Simulation summary

- SrTiO₃ glass, reaction Sr-O + H2 → Sr-H + H-O of one molecule with one Sr-O bond, for cleavage of one typical Sr–O bond of length 2.36 Å, Sr center bound to 8 O, departing O bound to 1 Ti and 3 Sr, angles at O of 102°, 110° and 118° to the bond: PBE0-D3(BJ) on r2SCAN+rVV10 geometries (remark: barely checked against measurements; a learned potential made the glass; other bonds change too; probably about 0.2 eV too low, to judge by coupled cluster on molecules; the search is unsure in glasses with a metal; reducing the cations instead may be far more favourable; includes the molecule's move from another atom, where it may react more easily; the attacked bond doesn't fully break) ETS − E(lowest state of the molecule beside the bond) 1.50 eV
- bare Cu(111), F atom (in F5Mo; bonded to Mo, and to Cu of the surface; F-Mo 2.04 Å, F-surface Cu 2.09 Å; one of 2 alike) of the adsorbed product of the step MoF6 → MoF5* + F*, coverage 1.14 per nm²: PBEsol ΔSCF on r2SCAN+rVV10 geometries (remark: its lab check passed, but had no case like this; may be in another magnetic state; the product may have lower forms) F 1s binding energy (referenced to the Fermi level, calibrated to one measured line) 683.22 eV
- pristine Au(111), ordered monolayer of the sulfonic acid C6H6O3S (R-SO3H → RSO3* + ½ H2, R = phenyl), packing density 3.43 molecules/nm², 1 per supercell: rev-vdW-DF2 (remark: this kind of calculation missed its lab check; without the herringbone reconstruction) adlayer thickness from the outermost atom of the uncoated surface to that of the adsorbates, disregarding hydrogen 7.2 Å
- P substitution for Ni at the coincidence-lattice interface between NiAl(110) and O-terminated α-quartz SiO₂(0001), substitutional solute on the Ni sublattice at 1.3 Å from the interfacial plane, 1.74 nm² per solute, 15:8 supercell matching, rotation 30°, in-plane strain in SiO₂ of 2.9% and 0.8%: r²SCAN (remark: not checked against measurements; an idealized interface, with no sites tried inside the SiO2; the partner has distorted) energy of the segregated solute minus that of the solute on a substitutional site in bulk NiAl -2.73 eV